First-principles data

compound & case & functional & remark & result \\
\hline
Ru diffusion in the Cu bulk & - & r2SCAN+rVV10 & the same calculation in r2SCAN missed its lab check & activation energy of diffusion, Ea, with any defect formation energy included 2.51 eV \\
Co transport along the Σ11 (113)/[1-10] symmetric tilt grain boundary in face-centred cubic Ir & - & RPBE & the same calculation in r2SCAN missed its lab check & diffusion activation energy along [1-10], including any defect formation 2.58 eV; diffusion activation energy along [33-2], including any defect formation 3.59 eV; minimum activation energy over directions, referenced to bulk diffusion -1.23 eV; Ea,gb(min) − Ea,bulk + ΔE_seg -1.33 eV \\
Ru diffusion along the coincidence-site-lattice interface between Rh(111) and Ta-terminated WC-structured TaN(0001) & 16:13 coincidence cell, rotation angle 13.9°, TaN strained by 1.5% and 1.5% & RPBE & the same calculation in r2SCAN missed its lab check; an idealized interface & diffusion activation energy along [-101], including any defect formation 2.79 eV; diffusion activation energy along [1-21], including any defect formation 2.79 eV \\
N diffusion along the Σ11 (332)[1-10] symmetric tilt grain boundary in bcc Mo & - & RPBE & the same calculation in r2SCAN missed its lab check & diffusion activation energy along [1-10], including any defect formation 1.90 eV; diffusion activation energy along [11-3], including any defect formation 1.36 eV; minimum activation energy over directions, referenced to bulk diffusion 0.68 eV; Ea,gb(min) − Ea,bulk + ΔE_seg -1.43 eV \\
Ag diffusion in bulk hcp Ru & - & RPBE & the same calculation in r2SCAN missed its lab check & activation energy of diffusion, Ea, with any defect formation energy included 4.45 eV \\
Si transport along the coincidence interface of Ru(0001) with TiN(111), N-terminated & 16:13 coincidence cell, rotation angle 13.9°, TiN strained by 0.3% and 0.3% & RPBE & the same calculation in r2SCAN missed its lab check; an idealized interface & diffusion activation energy along [2-1-10], including any defect formation 2.66 eV; diffusion activation energy along [01-10], including any defect formation 2.66 eV; minimum activation energy over directions, referenced to bulk diffusion -1.35 eV; Ea,gb(min) − Ea,bulk + ΔE_seg -1.89 eV \\